Computed values

Within rSCAN, HfSe₄W (P3m1, no. 156) (remark: doubtful: it includes the strain energy of another functional's geometry) is found to have a formation enthalpy of -0.9 eV atom⁻¹.
Within r2SCAN+rVV10, AlBN₂ (P3̄m1, no. 164) is found to have a near-Fermi-level density of states (DOS, window half-width ≈ 0.2 eV) of 0.345 states/eV per atom.
Within LDA, AgGeLi₂ (Fm3̄m, no. 225) is found to have a bulk elastic modulus of 66 GPa.
Within PET-OMat-S (machine-learned potential), B₄Fe₃Os (Pm, no. 6) is found to have a formation enthalpy of -0.2 eV atom⁻¹.